Simulation summary

CCSD(T)//ωB97X-D3(BJ) gives Ge⁺ production in the gas phase through e⁻ + GeS → Ge⁺ + S + 2e⁻ (remark: not checked against measurements) an E$_{th}$ (thermochemical, 0 K) of 13.38 eV. B2GP-PLYP-D3(BJ)//ωB97X-D3(BJ) predicts that the gas-phase dissociative ionization e⁻ + Mo(NtBu)2(NMe2)2 → Mo(NtBu)(NMe2)2⁺ + NtBu + 2 e⁻ (remark: not checked against measurements) has an E$_{th}$ (thermochemical, 0 K) of 10.77 eV. r2SCAN-D4//ωB97X-D3(BJ) gives the gas-phase dissociative ionization e⁻ + CH2CHO → CH2=C=O + H⁺ + 2 e⁻ (parent molecule: vinoxy radical) (remark: not checked against measurements) an E$_{th}$ (thermochemical, 0 K) of 15.19 eV. ωB97M-V//ωB97X-D3(BJ) predicts that gas-phase negative ion formation via e⁻ + ZrCl$_3$(NH$_2$) → ZrCl$_2$(NH$_2$)⁻ + Cl (remark: not checked against measurements) has an E$_{th}$ (thermochemical, 0 K) of 4.02 eV. ωB97M-V//ωB97X-D3(BJ) gives the gas-phase dissociative ionization e⁻ + Pd(acac) → Pd + acac⁺ (rearranged) + 2 e⁻ (acac: acetylacetonato) (remark: not checked against measurements) an E$_{th}$ (thermochemical, 0 K) of 10.67 eV. CCSD(T)//ωB97X-D3(BJ) predicts that the gas-phase dissociative ionization e⁻ + HfCl(OEt) → HfCl⁺ + OEt + 2 e⁻ (remark: not checked against measurements; the spin-orbit correction may lower a closed shell slightly too much; a structure keeps a stray imaginary mode) has an E$_{th}$ (thermochemical, 0 K) of 12.54 eV. CCSD(T)//ωB97X-D3(BJ) gives the formation of the AlClBr⁺/Br⁻ ion pair in electron collisions with free AlClBr$_2$ molecules (remark: not checked against measurements) an E$_{th}$ (thermochemical, 0 K) of 8.64 eV. r2SCAN-D4//ωB97X-D3(BJ) gives the gas-phase dissociative ionization e⁻ + 1-C4F8 → CF3CFCFCF2⁺ + F + 2 e⁻ (parent molecule: octafluoro-1-butene) an E$_{th}$ (thermochemical, 0 K) of 12.67 eV. PBE0-D3(BJ)//ωB97X-D3(BJ) gives the gas-phase dissociative electron attachment e⁻ + TiCl4(PH3) → TiCl3(PH3)⁻ + Cl (remark: not checked against measurements) an E$_{th}$ (thermochemical, 0 K) of 1.39 eV. r2SCAN-D4//ωB97X-D3(BJ) gives gas-phase NCO⁺ formation via e⁻ + Zr(NCO)$_4$ → Zr(NCO)$_3$ + NCO⁺ + 2e⁻ (remark: not checked against measurements) an E$_{th}$ (thermochemical, 0 K) of 16.80 eV. PBE0-D3(BJ)//ωB97X-D3(BJ) gives the gas-phase dissociative electron attachment e⁻ + Hf(SiMe3)Cl3 → Hf(SiMe3)Cl2 + Cl⁻ (remark: not checked against measurements) an E$_{th}$ (thermochemical, 0 K) of 1.97 eV. PBE0-D3(BJ)//ωB97X-D3(BJ) gives the gas-phase dissociative electron attachment e⁻ + Mo(iPrCp)2H2 → Mo(iPrCp)H2 + iPrCp⁻ (remark: not checked against measurements) an E$_{th}$ (thermochemical, 0 K) of 3.25 eV. B2GP-PLYP-D3(BJ)//ωB97X-D3(BJ) gives the gas-phase dissociative electron attachment e⁻ + Ti(SMe)4 → Ti(SMe)3⁻ (rearranged) + SMe (remark: not checked against measurements) an E$_{th}$ (thermochemical, 0 K) of 2.14 eV. ωB97M-V//ωB97X-D3(BJ) predicts that dissociative electron attachment to gas-phase YCl$_2$ yielding Cl⁻ and YCl (remark: not checked against measurements) has an E$_{th}$ (thermochemical, 0 K) of 1.28 eV. ωB97M-V//ωB97X-D3(BJ) predicts that the gas-phase dissociative electron attachment e⁻ + In(OAc) → In⁻ + OAc (remark: not checked against measurements; an atom's spin-orbit lowering may be too small) has an E$_{th}$ (thermochemical, 0 K) of 4.18 eV. ωB97M-V//ωB97X-D3(BJ) gives the gas-phase DEA channel TiCl(OH)$_2$ + e⁻ → TiCl(OH)⁻ + OH (remark: not checked against measurements) an E$_{th}$ (thermochemical, 0 K) of 4.07 eV.